DFT results

TaNbMo2P4 in Amm2, No. 38 by GGA-PBE => computed electronic band gap 0.0 eV